Simulation summary

According to r2SCAN meta-GGA, Ba3 P6 Si4 (P21/m) has a Pugh's ratio B/G of 1.60, a longitudinal wave velocity of 5.22 km s⁻¹, a shear wave velocity of 3.04 km s⁻¹, a Debye sound velocity v_D of 3.38 km s⁻¹, a Debye temperature θ_D of 347 K and a κ_ph,min of 0.75 W m-1 K-1.

According to r2SCAN meta-GGA, C1 In1 Sc1 Y2 (P4/mmm) (remark: metallic, and in good metals electrons carry most of the heat) has a Pugh's ratio B/G of 1.20, a longitudinal wave velocity of 5.98 km s⁻¹, a shear wave velocity of 3.75 km s⁻¹, a Debye sound velocity v_D of 4.13 km s⁻¹, a Debye temperature θ_D of 438 K and a κ_ph,min of 0.95 W m-1 K-1.

At the r2SCAN meta-GGA level, Sn(AsO4)F (Pnma) shows a Pugh's ratio B/G of 1.65, a longitudinal wave velocity of 4.56 km s⁻¹, a shear wave velocity of 2.64 km s⁻¹, a Debye sound velocity v_D of 2.93 km s⁻¹, a Debye temperature θ_D of 363 K and a κ_ph,min of 0.95 W m-1 K-1.

According to r2SCAN meta-GGA, Co4 Ge3 La2 Sb1 (P4mm) (remark: metallic, and in good metals electrons carry most of the heat) has a Pugh's ratio B/G of 1.62, a longitudinal wave velocity of 4.86 km s⁻¹, a shear wave velocity of 2.83 km s⁻¹, a Debye sound velocity v_D of 3.14 km s⁻¹, a Debye temperature θ_D of 355 K and a κ_ph,min of 0.85 W m-1 K-1.

According to r2SCAN meta-GGA, Mg2NbNi3Sb3 (Cc) has a Pugh's ratio B/G of 1.56, a longitudinal wave velocity of 5.43 km s⁻¹, a shear wave velocity of 3.19 km s⁻¹, a Debye sound velocity v_D of 3.53 km s⁻¹, a Debye temperature θ_D of 401 K and a κ_ph,min of 0.95 W m-1 K-1.

At the r2SCAN meta-GGA level, O2 Sb2 Se3 Sr2 (C2/m) shows a Pugh's ratio B/G of 1.97, a longitudinal wave velocity of 3.65 km s⁻¹, a shear wave velocity of 2.01 km s⁻¹, a Debye sound velocity v_D of 2.24 km s⁻¹, a Debye temperature θ_D of 232 K and a κ_ph,min of 0.51 W m-1 K-1.

According to r2SCAN meta-GGA, CaFe2B6 (Immm) (remark: metallic, and in good metals electrons carry most of the heat) has a Pugh's ratio B/G of 1.25, a longitudinal wave velocity of 9.68 km s⁻¹, a shear wave velocity of 6.03 km s⁻¹, a Debye sound velocity v_D of 6.64 km s⁻¹, a Debye temperature θ_D of 954 K and a κ_ph,min of 2.8 W m-1 K-1.

According to r2SCAN meta-GGA, B6 Lu2 Ni3 (Cmmm) (remark: metallic, and in good metals electrons carry most of the heat) has a Pugh's ratio B/G of 1.36, a longitudinal wave velocity of 6.76 km s⁻¹, a shear wave velocity of 4.12 km s⁻¹, a Debye sound velocity v_D of 4.56 km s⁻¹, a Debye temperature θ_D of 628 K and a κ_ph,min of 1.8 W m-1 K-1.